DFT results

## c-Si, indium–vacancy pair (Va_Si–In_Si), charge 0, spin 1/2, about C2h symmetry, nucleus: Si with 3 Si at 2.35 to 2.38 Å and 1 In at 2.86 Å, with the most spin, mean of 2 alike
hybrid DFT (HSE06) results
remark: sensitive to the k-mesh
net spin on the atom (in its Voronoi cell): 0.199 electrons
net s spin on the atom (in its PAW sphere): 0.021 electrons
net p spin on the atom (in its PAW sphere): 0.072 electrons
net d spin on the atom (in its PAW sphere): -0.001 electrons